Calculated properties

Compound & Space group & System & Functional & Remark & Result & experiment \\
\hline
tetragonal TaMnPd$_6$ & P4/mmm & at 5 GPa & PBEsol+DMFT & - & maximum long-time d-shell magnetic moment in the paramagnetic phase 4.119 μ_B; largest instantaneous d-shell magnetic moment 4.192 μ_B & - \\
tetragonal Cu$_2$CdO$_4$ & I4$_1$/a & - & MACE-MPA-0 (machine-learned potential) & - & average volume per atom 11.3 Å³/atom & - \\
trigonal CdTiWO$_6$ & P$\bar{3}$1c & - & GGA-PBEsol & - & hole effective mass (harmonic mean over directions) 0.978 m_0; polycrystalline shear modulus in the Voigt-Reuss-Hill approximation 53.59 GPa; Young's modulus E in the Hill approximation 141.5 GPa; elastic stiffness constant C$_{11}$ 282.5 GPa; elastic stiffness constant C$_{12}$ 146.1 GPa & - \\
orthorhombic NbSTe & Imma & - & AM05 & doubtful: it includes the strain energy of another functional's geometry & formation energy per atom -0.36 eV atom⁻¹ & - \\
tetragonal Cs$_2$GeCl$_2$At$_2$ & I4/mmm & - & GGA-PBEsol & - & lowest optical phonon frequency at Γ (imaginary shown as negative) -121.4 cm-1 & - \\
tetragonal Sn$_2$GeSi & I$\bar{4}$2d & - & r2SCANh & - & calculated band gap 0.71 eV & - \\
trigonal CaMgCu$_2$P$_2$ & P$\bar{3}$m1 & - & HSE & doubtful: it includes the strain energy of another functional's geometry & formation energy per atom -0.72 eV atom⁻¹ & - \\
tetragonal Ga$_8$As$_7$Sb & I$\bar{4}$2m & - & PET-OMat-S (machine-learned potential) & - & formation energy per atom -0.30 eV atom⁻¹ & - \\
cubic Ba$_2$UCrO$_6$ & Fm$\bar{3}$m & - & r²SCAN & - & net magnetization 0.40 Bohr magnetons per atom & - \\
CsCl-type PtTi & - & at 16 GPa & SevenNet-l3i5 (machine-learned potential) & - & elastic stiffness constant C$_{11}$ 200.5 GPa; elastic stiffness constant C$_{12}$ 274.4 GPa; elastic stiffness constant C$_{44}$ 91.33 GPa & - \\
CoNiSi2 & Pmc21 & +1% biaxial strain in the (001) plane & LDA & - & density of states within about 0.2 eV of the Fermi energy 0.334 states/eV per atom & - \\
tetragonal InAlB$_2$N$_4$ & I$\bar{4}$2m & - & LDA & doubtful & hole effective mass (harmonic mean over directions) 0.633 m_0 & - \\
CsBe4Sb3 & P4/mmm & on the lattice of CsBe4As3 & HSE & - & density of states within about 0.2 eV of the Fermi energy 0.022 states/eV per atom & - \\
monoclinic Ge$_3$As$_2$Sb & C2/m & +3% biaxial strain in the (001) plane & PBEsol+D3 & doubtful: it relaxed to a cell whose proportions differ from the given one's by over 8% & E(ε) − E(0) 16.43 meV per atom; half-trace of the in-plane stress tensor (compression negative) 3.339 GPa & - \\
triclinic Li$_2$PbMnCl$_6$ & P$\bar{1}$ & spins 120° spiral & CAM-B3LYP & - & highest spin moment of any atom 4.537 μ_B; energy relative to the solution from a ferromagnetic initial guess -0.598 meV per Mn atom & - \\
hexagonal CaAuBi & P6$_3$mc & +3% biaxial strain in the (0001) plane, other dimensions held & LDA & - & density of states within about 0.2 eV of the Fermi energy 0.222 states/eV per atom & - \\
orthorhombic BaNb$_2$O$_6$ & Pmma & +2.4% biaxial strain in the (001) plane & r²SCAN & - & lattice parameter along the a axis 10.76 Å; unit-cell parameter b 4.017 Å; unit cell dimension c 6.056 Å; ρ 5.319 g cm⁻³; mean distance to the closest neighbouring atom 2.060 Å; minimum distance from Ba to its nearest neighbors 2.836 Å & unstrained BaNb2O6 (orthorhombic): density 5.44 g/cm³ (298 K) \\
orthorhombic Ti$_2$CuAl & Pmmm & at 16 GPa & r2SCAN+rVV10 & - & calculated band gap 0.00 eV & - \\
monoclinic InSc$_3$O$_6$ & Cm & - & GGA-PBEsol & - & lowest optical phonon frequency at Γ (imaginary shown as negative) 69.06 cm-1; average electronic part of the relative permittivity 4.641; directionally averaged long-wavelength refractive index 2.154 & - \\
tetragonal NbFeGa$_5$ & P4/mmm & - & r²SCAN & - & reflectance at 589 nm 50.69 %; refractive index at 589 nm 3.227; optical constant k at λ = 589 nm 2.883; refractive index at 193 nm 1.483; optical constant k at λ = 193 nm 3.283 & - \\
rhombohedral Ge$_7$Si$_2$C & R3m & - & r²SCAN & - & lattice parameter along the a axis 3.833 Å; unit cell dimension c 47.17 Å; ρ 4.785 g cm⁻³; mean distance to the closest neighbouring atom 2.296 Å & - \\
monoclinic Sn$_7$C & Pm & - & optB88-vdW & doubtful: it includes the strain energy of another functional's geometry & formation energy per atom 0.41 eV atom⁻¹ & - \\
rhombohedral Na$_5$H$_4$F & R$\bar{3}$m & - & DD-r2SCANH & - & calculated lowest direct bandgap 7.141 eV & - \\
tetragonal K$_2$NaZnF$_6$ & I4/m & - & GGA-PBEsol & - & lattice parameter along the a axis 5.848 Å; unit cell dimension c 8.331 Å; ρ 3.270 g cm⁻³; mean distance to the closest neighbouring atom 2.138 Å & - \\